First-principles data

tetragonal ZnRuZr6 (I4/mmm, tetragonal) was studied in DFT-r2SCAN, where its stiffness coefficient c11 equals 165 GPa, its stiffness coefficient c12 equals 89.9 GPa, its stiffness coefficient c13 equals 92.4 GPa, its stiffness coefficient c33 equals 143 GPa, its stiffness coefficient c44 equals 65.1 GPa and its stiffness coefficient c66 equals 53.7 GPa.
Within r2SCAN+rVV10, tetragonal BiIn2Zn (P4/mmm, tetragonal) is found to have a stiffness coefficient c11 of 68.1 GPa, a stiffness coefficient c12 of 40.5 GPa, a stiffness coefficient c13 of 42.6 GPa, a stiffness coefficient c33 of 67.0 GPa, a stiffness coefficient c44 of 15.2 GPa and a stiffness coefficient c66 of 2.0 GPa.